HSE06 gives B2 PdCu (space group Pm-3m) (remark: without LO-TO splitting) a maximum zone-center phonon frequency (no LO-TO splitting) of 208 cm^-1.
HSEsol gives Hf2Ti2C (space group P-3m1) (remark: without LO-TO splitting) a maximum zone-center phonon frequency (no LO-TO splitting) of 609 cm^-1.
r2SCAN+rVV10 predicts that 2H-WTe2 (space group P63/mmc) (+1% uniaxial strain along [0001]) (remark: without LO-TO splitting) has a maximum zone-center phonon frequency (no LO-TO splitting) of 245 cm^-1.
MACE-MPA-0 (machine-learned potential) predicts that Ru2AlSi2 (space group P-3m1) (remark: without LO-TO splitting) has a maximum zone-center phonon frequency (no LO-TO splitting) of 344 cm^-1.
HSE06 predicts that ZrRhNiCu (space group Pmmm) (+4.5% [001] uniaxial strain) (remark: without LO-TO splitting) has a maximum zone-center phonon frequency (no LO-TO splitting) of 220 cm^-1.
PBEsol predicts that Hf3Rh6Zn2Ga (space group Immm) (remark: without LO-TO splitting) has a maximum zone-center phonon frequency (no LO-TO splitting) of 207 cm^-1.
PBEsol gives La4Al4SeS (space group C2/m) (remark: without LO-TO splitting) a maximum zone-center phonon frequency (no LO-TO splitting) of 410 cm^-1.
r²SCAN gives K2TiO3 (space group Imm2) (remark: without LO-TO splitting) a maximum zone-center phonon frequency (no LO-TO splitting) of 835 cm^-1.
PBEsol gives FeB-type HfSi ([010], [100] shear strain component = +2.25%) (remark: without LO-TO splitting) a maximum zone-center phonon frequency (no LO-TO splitting) of 414 cm^-1.
PET-OMAD-S+D3(BJ) (machine-learned potential) predicts that TiAs2S6 (space group R3) (-1.5% equibiaxial strain in (0001)) (remark: without LO-TO splitting) has a maximum zone-center phonon frequency (no LO-TO splitting) of 416 cm^-1.
r2SCAN+D3(BJ) gives Sb2Se2Te (space group R3m) (-1% [0001] uniaxial strain) (remark: without LO-TO splitting) a maximum zone-center phonon frequency (no LO-TO splitting) of 195 cm^-1.
r²SCAN predicts that YTlSSe (space group P-6m2) (uniaxially strained by -3.6% along [0001], zero transverse strain) (remark: without LO-TO splitting) has a maximum zone-center phonon frequency (no LO-TO splitting) of 289 cm^-1.